Computed values

tin silicide (Sn5Si) (P-62m)
functional: GGA-PBEsol
energy of formation: 0.15 eV/atom

Ti2Hf2CN3 (Imm2)
functional: r²SCAN
energy of formation: -1.72 eV/atom

Ti3CN2 (Immm)
functional: LDA
remark: doubtful: it includes the strain energy of another functional's geometry
energy of formation: -1.79 eV/atom

ordered Sr0.5Ca0.5Se3 (P-4)
functional: r2SCAN+SOC
energy of formation: -1.07 eV/atom

intermetallic V6Mo3ZnW2 (Immm)
functional: GGA-PBEsol
energy of formation: -0.07 eV/atom

ordered TlHf0.5Zr0.5S2Cl (Pm)
functional: BEEF-vdW
energy of formation: -1.44 eV/atom

ordered GeS0.5Se1.5 (Cm)
functional: SevenNet-l3i5+D3(BJ) (machine-learned potential)
remark: doubtful: it relaxed to a cell whose proportions differ from the given one's by over 8%
energy of formation: -0.24 eV/atom

rubidium aluminum gallium oxide (Rb3AlGa2O6) (C2/m)
functional: r²SCAN
energy of formation: -1.99 eV/atom

GaNbO4 (Cmcm)
functional: r2SCAN+D3(BJ)
energy of formation: -2.43 eV/atom

Li4HF3 (Pm-3m)
functional: RPA@r2SCAN
energy of formation: -2.48 eV/atom

cobalt nickel tungsten phosphide (CoNiW2P4) (P-3m1)
functional: SevenNet-0 (machine-learned potential)
energy of formation: -0.51 eV/atom

zirconium niobium molybdenum nitride (ZrNbMoN3) (P6_322)
functional: rSCAN
energy of formation: -1.13 eV/atom

ordered Hf0.5Ti0.5Si (Amm2)
functional: optB88-vdW
energy of formation: -0.69 eV/atom

yttrium hafnium arsenide (YHfAs) (P4/nmm)
functional: optB86b-vdW
energy of formation: -0.97 eV/atom

MnGa2S2O2 (C2)
functional: GGA-PBEsol
remark: not the ground state
energy of formation: -1.12 eV/atom

Fr2PIBr4 (I4mm)
functional: HSE06
energy of formation: -1.11 eV/atom